Calculated properties

r²SCAN+rVV10 gives a substrate-free ZrO₂ film 5 cation layers thick, cut parallel to the (111) plane of the non-polar Pbcn crystal (Miller indices referred to a 5.0 × 5.6 × 5.2 Å cell, 4 H₂O adsorbed per 48 Å² surface cell on each side) (remark: not checked against measurements; the Pbcn crystal isn't quite a minimum) a cation interlayer distance d_1,2, counted from the surface and averaged over the two sides of the slab of 3.057 Å and a cation interlayer distance d_2,3, counted from the surface and averaged over the two sides of the slab of 3.056 Å.
r²SCAN+rVV10 predicts that a freestanding HfO₂ membrane with (110) faces and 6 cation layers, derived from the tetragonal P42/nmc polymorph (Miller indices referred to a 3.6 × 3.6 × 5.2 Å cell, 1 HF adsorbed per 26 Å² surface cell on each side) (remark: not checked against measurements; it may have no barrier to the lower form; only metastable) has a cation interlayer distance d_1,2, counted from the surface and averaged over the two sides of the slab of 2.590 Å, a cation interlayer distance d_2,3, counted from the surface and averaged over the two sides of the slab of 2.517 Å and a cation interlayer distance d_3,4, counted from the surface and averaged over the two sides of the slab of 2.532 Å.